r2SCAN+rVV10 gives rhombohedral Ga₂O₃ (101̄1) covered by YAlO₃ (110), lattice match 3 an interfacial work of separation of 2.51 J/m^2, a minimum distance across the interface d_min of 1.91 Å and a dipole-induced potential shift at the interface of -1.27 eV.
r2SCAN+rVV10 with HSE06 band edges predicts that I4/mcm CuAl2(110) on P42/mnm TiO2(100) (remark: this method failed a lab check: a barrier's change between two metals on one substrate) has an electron injection barrier of 0.437 eV and a hole injection barrier of 2.94 eV.
r2SCAN+rVV10 with HSE06 band edges gives NiS (112̄0) on a MgCl₂ (0001) substrate (remark: this method failed a lab check: a barrier's change between two metals on one substrate) an electron injection barrier of 3.63 eV and a hole injection barrier of 3.37 eV.
HSE06 + SOC gives the In₀.₃₇₅Ga₀.₆₂₅As₀.₈₇₅Sb₀.₁₂₅/In₀.₁₂₅Ga₀.₈₇₅As₀.₆₂₅Sb₀.₃₇₅ heterojunction, (001) orientation, at the in-plane lattice constant of InP a conduction band lineup (second layer measured from the first layer) of 0.258 eV, a valence band lineup (first layer measured from the second layer) of -0.164 eV, a calculated Eg(first layer) of 0.502 eV and a calculated Eg(second layer) of 0.596 eV.
r2SCAN+rVV10 gives CdTe (110) covered by DyCl₃ (021) an interfacial work of separation of 0.112 J/m^2, a minimum distance across the interface d_min of 3.29 Å and a dipole-induced potential shift at the interface of 0.406 eV.
r2SCAN+rVV10 predicts that Rb₂Se₃ (110) covered by Ag₃AsS₄ (010) has an interfacial work of separation of 0.403 J/m^2, a minimum distance across the interface d_min of 2.76 Å and a dipole-induced potential shift at the interface of 1.24 eV.
r2SCAN gives Hf5Ti2CuAl in Cmmm an incompressibility of 111 GPa.
r2SCAN+rVV10 with HSE06 band edges gives TaAs (101) on an AlN (101̄0) substrate (remark: this method failed a lab check: a barrier's change between two metals on one substrate) an electron injection barrier of 2.45 eV and a hole injection barrier of 3.19 eV.
r2SCAN gives hexagonal Hf₃V₃BeGe₂ (hafnium vanadium beryllium germanide) in P6̄2m, No. 189 (partner: sapphire(0001)) a Wad on α-Al2O3(0001) (r2SCAN) of 1.38 J/m^2, a wetting ratio Wa/Wc on α-Al₂O₃(0001) from the r2SCAN meta-GGA of 0.29 and an interfacial energy with sapphire(0001) (r2SCAN) of 2.86 J/m^2.
r2SCAN+rVV10 predicts that cubic PbTiO₃ (100) covered by CaS (100) has an interfacial work of separation of 1.71 J/m^2, a minimum distance across the interface d_min of 2.44 Å and a dipole-induced potential shift at the interface of 0.314 eV.
r2SCAN+rVV10 with HSE06 band edges gives Fm-3m PbTe(111) on I4/mcm TlInSe2(100) a valence band lineup (film measured from the substrate) of 1.34 eV and a conduction band lineup (film measured from the substrate) of 0.775 eV.
r2SCAN gives tetragonal Zn₆P₃N in P4₂/nmc, No. 137 a V/N of 16.7 Å³/atom.